DFT results

## Sr2NiWO6 (I4/m), -2% uniaxial strain along [001]
DFT-PBEsol results
magnetic moment per atom: 0.20 μ_B/atom